Within HSE06 on r2SCAN+rVV10 geometries, a vacancy of N at the 180° domain wall on (21-30) in wurtzite GaN (an IDB* with a kink every 2½ cells, whose step moves those kinks, charge +3, one defect per 87 Å² of wall) (remark: not checked against measurements) is found to have an intrinsic domain-wall motion barrier (no defect) for the same wall area of 1.137 eV.

an Y_Hf–V_O pair at the 180° domain wall lying in the (100) plane of the polar o-phase (Pca2₁) of HfO2 (same tetragonal distortion in both domains, no polar-layer offset, q = +1, complex at nonpolar parent coordinates (0, 0, 0) and (0.25, -0.25, -0.25), 3-coordinate O site, 51 Å² of DW per complex, DW motion without O leaving its cation tetrahedron) was studied in HSE06 on r2SCAN+rVV10 geometries (remark: not checked against measurements; depends on the cell's width), where its intrinsic domain-wall motion barrier (no defect) for the same wall area equals 0.337 eV.

Ge_Ga at the 180° (10-10) domain wall in wurtzite GaN (IDB* zigzag wall, q = +1, 99 Å² of wall per defect, wall kept planar as it moves) was studied in LDA on r2SCAN+rVV10 geometries (remark: not checked against measurements), where its intrinsic domain-wall motion barrier (no defect) for the same wall area equals 3.459 eV.

a vacancy of O at the 180° domain wall on (010) in polar orthorhombic (Pca21) HfO2 (with the tetragonal pattern kept and the polar layers in register, charge +2, defect at (0.25, 0.75, 0.25) of the non-polar parent's cell, 3-fold O site, one defect per 53 Å² of wall, wall moving with oxygen staying in its cation tetrahedron) was studied in r2SCAN+rVV10 (remark: not checked against measurements), where its intrinsic domain-wall motion barrier (no defect) for the same wall area equals 0.264 eV.

Within LDA on r2SCAN+rVV10 geometries, the N_O point defect in R3c LiNbO3, located at the 180° domain wall with wall plane (11-20) (Y-type wall, q = -1, defect at (0.25, 0.625, 0.875) in the rhombohedral cell of the paraelectric parent, 82 Å² of wall per defect) (remark: not checked against measurements) is found to have an intrinsic domain-wall motion barrier (no defect) for the same wall area of 0.141 eV.

substitutional aluminum at the Zr site in the 180° polarization domain wall lying on (010) in Pca2_1 ZrO2 (same tetragonal distortion in both domains, no polar-layer offset, q = -1, defect at nonpolar parent coordinates (0, 0, 0), 54 Å² of DW per defect, DW motion without O leaving its cation tetrahedron) was studied in r2SCAN on r2SCAN+rVV10 geometries (remark: not checked against measurements), where its intrinsic domain-wall motion barrier (no defect) for the same wall area equals 0.056 eV.

Within PBEsol on r2SCAN+rVV10 geometries, O_N at the 180° (21-30) domain wall in wurtzite AlN (IDB* domain wall, kink-to-kink distance 2½ cells, step carried by the kinks already present, charge state q = +1, planar defect density of 1 per 82 Å² of wall) (remark: not checked against measurements) is found to have an intrinsic domain-wall motion barrier (no defect) for the same wall area of 0.940 eV.

Ta_Ga at the 180° (21-30) domain wall in wurtzite GaN (IDB* domain wall, kink-to-kink distance 2½ cells, step carried by the kinks already present, charge state q = +2, planar defect density of 1 per 87 Å² of wall) was studied in HSE06 on r2SCAN+rVV10 geometries (remark: not checked against measurements), where its intrinsic domain-wall motion barrier (no defect) for the same wall area equals 1.137 eV.

substitutional gadolinium at the Hf site in the 180° polarization domain wall lying on (100) in Pca2_1 HfO2 (same tetragonal distortion in both domains, no polar-layer offset, q = -1, defect at nonpolar parent coordinates (0, 0, 0), 51 Å² of DW per defect, DW motion without O leaving its cation tetrahedron) was studied in PBEsol on r2SCAN+rVV10 geometries (remark: not checked against measurements; depends on the cell's width), where its intrinsic domain-wall motion barrier (no defect) for the same wall area equals 0.321 eV.

Si in place of Hf paired with a vacancy of O at the 180° domain wall on (010) in polar orthorhombic (Pca21) HfO2 (with the tetragonal pattern reversed and the polar layers in register, which is locally Pbca, charge 0, defect at (0, 0, 0) and (0.25, -0.25, -0.25) of the non-polar parent's cell, 3-fold O site, one defect per 53 Å² of wall, wall moving with oxygen crossing the cation plane) was studied in LDA on r2SCAN+rVV10 geometries (remark: not checked against measurements), where its intrinsic domain-wall motion barrier (no defect) for the same wall area equals 0.840 eV.

Within HSE06 on r2SCAN+rVV10 geometries, the Mg_Li point defect in R3c LiNbO3, located at the 180° domain wall with wall plane (11-20) (Y-type wall, q = +1, defect at (0.25, 0.25, 0.25) in the rhombohedral cell of the paraelectric parent, 82 Å² of wall per defect) (remark: not checked against measurements) is found to have an intrinsic domain-wall motion barrier (no defect) for the same wall area of 0.219 eV.

Within r2SCAN+rVV10, H_N at the 180° (10-10) domain wall in wurtzite AlN (IDB* zigzag wall, q = +2, 93 Å² of wall per defect, wall kept planar as it moves) (remark: not checked against measurements) is found to have an intrinsic domain-wall motion barrier (no defect) for the same wall area of 3.109 eV.